Within TPSS, Ta3Ir (space group Pm-3n) is found to have a volume of 17.0 Å³ per atom.